Task: estimate the r²SCAN+rVV10 result for amorphous HfO2 with 15.1 HF nm⁻² adsorbed on the clean surface (1.20 nm² surface cell) (remark: a rebuilt layer, which a real surface needn't reach; one patch of a glass that a learned potential made).
Answer: mean Bader charge before the modification (surface Hf bonded to 2 F of the added atoms) 2.67 e, mean Bader charge after the modification (surface Hf bonded to 2 F of the added atoms) 2.77 e, mean length of the intact back bonds to O before the modification (surface Hf bonded to 2 F of the added atoms) 2.109 Å and mean length of the intact back bonds to O after the modification (surface Hf bonded to 2 F of the added atoms) 2.137 Å